Q: What does PBEsol+DMFT give for titanium at the magnesium position (TiMg) in antifluorite magnesium germanide (Fm-3m, #225) (1 out of 32)?
A: The largest paramagnetic-state d-shell local moment at long times is 1.757 Bohr magnetons and the maximum instantaneous local moment of a d shell is 2.240 Bohr magnetons.

Q: What does PBEsol+DMFT give for Ta4NiAl (P4/mcc, #124)?
A: The largest paramagnetic-state d-shell local moment at long times is 0.035 Bohr magnetons and the maximum instantaneous local moment of a d shell is 1.087 Bohr magnetons.

Q: What does PBEsol+DMFT give for a (100)-oriented surface of Pt2NiZn (I4/mmm, #139) (7.8 Å thick)?
A: The largest paramagnetic-state d-shell local moment at long times is 0.738 Bohr magnetons, the maximum instantaneous local moment of a d shell is 1.057 Bohr magnetons and the quasiparticle mass enhancement factor m*/m_b is 2.292.

Q: What does PBEsol+DMFT give for CaV2O5 (P21/m, #11)?
A: The largest paramagnetic-state d-shell local moment at long times is 0.995 Bohr magnetons and the maximum instantaneous local moment of a d shell is 1.578 Bohr magnetons.

Q: What does PBEsol+DMFT give for phosphorus at the nitrogen position (PN) in Cr3CN (Cmcm, #63) (1 out of 6)?
A: The largest paramagnetic-state d-shell local moment at long times is 0.437 Bohr magnetons and the maximum instantaneous local moment of a d shell is 2.015 Bohr magnetons.

Task: estimate the PBEsol+DMFT result for the (010) surface of Ta2NbW3 (Cmmm) (6.8 Å film).
Answer: largest paramagnetic-state d-shell local moment at long times 0.110 Bohr magnetons, maximum instantaneous local moment of a d shell 1.736 Bohr magnetons and quasiparticle mass enhancement factor m*/m_b 1.020

Task: estimate the PBEsol+DMFT result for a neutral S-on-Pt antisite (site 2 of 3) in VPt3SSe7 (Pm) (24-atom cell).
Answer: largest paramagnetic-state d-shell local moment at long times 1.585 Bohr magnetons and maximum instantaneous local moment of a d shell 2.255 Bohr magnetons

Task: estimate the PBEsol+DMFT result for TaMo2 (Fd-3m).
Answer: largest paramagnetic-state d-shell local moment at long times 0.090 Bohr magnetons, maximum instantaneous local moment of a d shell 1.752 Bohr magnetons and quasiparticle mass enhancement factor m*/m_b 1.068

Q: What does PBEsol+DMFT give for FePt2Pd2Ni3 (P2/m, #10)?
A: The largest paramagnetic-state d-shell local moment at long times is 2.946 Bohr magnetons and the maximum instantaneous local moment of a d shell is 3.067 Bohr magnetons.

Q: What does PBEsol+DMFT give for lithium at the zinc position (LiZn) (next to 5 Pd, 1 Ti and 8 Zn) in TiPd2Zn3 (P4mm, #99) (1 out of 12)?
A: The largest paramagnetic-state d-shell local moment at long times is 0.534 Bohr magnetons and the maximum instantaneous local moment of a d shell is 1.768 Bohr magnetons.

Q: What does PBEsol+DMFT give for TiMnAl2 (P4/mmm, #123)?
A: The largest paramagnetic-state d-shell local moment at long times is 2.754 Bohr magnetons and the maximum instantaneous local moment of a d shell is 3.095 Bohr magnetons.

Task: estimate the PBEsol+DMFT result for Zr2TiAl (Fm-3m, #225).
Answer: largest paramagnetic-state d-shell local moment at long times 1.222 Bohr magnetons and maximum instantaneous local moment of a d shell 1.937 Bohr magnetons